First-principles data

scandium aluminate perovskite, point defect Y<sub>Sc</sub>, 1 in 8 by PBE (remark: doubtful: it includes the strain energy of another functional's geometry) => ΔE<sub>sub</sub> 0.0 eV
GeSiN<sub>2</sub>O [Cm] by SevenNet-0 (machine-learned potential) => mean atomic volume 13 Å³ per atom
CdAl [R-3m], (10-10) surface, 3.4 Å film by PBE (remark: doubtful) => electronic density of states near the Fermi level (within about 0.2 eV) 0.491 states/eV per atom
Fe4CoPdNi2 [Amm2], neutral Pd vacancy, 32-atom cell, from the pure elements by PBEsol => E<sub>f</sub> 1.8 eV
Ni<sub>2</sub>PAs(0 1 0) [C2/m], 7.0 Å film by r²SCAN => electronic density of states near the Fermi level (within about 0.2 eV) 0.435 states/eV per atom
MgCdZnO<sub>3</sub> (magnesium cadmium zinc oxide) [Cm], (0 1 0) slab, 6.6 Å film by PBEsol => mean nearest-neighbour distance 1.940 Å, vertical distance between the film's topmost and bottommost nuclei 5.118 Å, shortest interatomic distance d<sub>min</sub> 1.845 Å
intermetallic FeCoPt(1 0 0) [Imm2], 3.9 Å film by RPBE => theoretical VBM–CBM gap 0.0 eV
Cs2Te [Pnma], (001) surface, 22.8 Å film by PBEsol => electron affinity 1.4 eV; vs lab value: Cs2Te (Pnma): electron affinity = 0.2 eV (p-type)
SnGeSiN<sub>4</sub> [Imma], point defect Al<sub>Ge</sub>, 1 in 4 by r²SCAN => a-axis lattice constant 5.894 Å, cell parameter along the b axis 5.895 Å, unit-cell parameter c 8.364 Å, average bond length at the dopant site (6 nearest neighbors) 2.006 Å, relative variation of the volume per atom -0.291 %
intermetallic AuAg, (11-20) thin film, about 9 Å thick ({110} on the underlying cubic axes) by PBEsol => electron work function 4.7 eV
ScGaO<sub>3</sub> (scandium gallium oxide) [Pnma], (1 0 0) slab, 10.8 Å film by CHGNet 0.3.0 (machine-learned potential) => surface energy per unit area 0.9 J m-2
SiSn(11-20) [P3m1], 6.4 Å film, hydrogen-capped by PBE => surface energy referenced to the bulk and molecular H<sub>2</sub> 0.116 J m-2